First-principles data

one-shot HSE06 on r2SCAN+rVV10 orbitals and geometries run on freestanding (101)-oriented Hf0.5Zr0.5O2 thin film 4 cation layers thick, cut from the ferroelectric orthorhombic Pca2_1 phase, polarization along c, alternating Hf and Zr planes, 1 F⁻ adsorbed on the positive surface and as many O replaced by F on the negative surface per 37 Å² cell (remark: not checked against measurements; the bare film is only metastable) finished: reaction energy ΔEr of the bare film with HF, releasing H2O, per pair of charges placed on the faces (negative if exothermic) = -3.557 eV, ionization energy shift with respect to the bare film (referenced to the bulk band edge, average of both faces) = 1.29 eV
r2SCAN on r2SCAN+rVV10 geometries run on t-ZrO2 (001) slab in vacuum (P42/nmc, 6 cation layers), orientation given for a 3.6 × 3.6 × 5.2 Å bulk cell, excess oxygen bound as peroxide, 1 O per 26 Å² cell on each surface (remark: not checked against measurements; the bare film is only metastable) finished: ΔE_rxn for bare film + O2 → surface peroxide, per O added (negative if exothermic) = 0.054 eV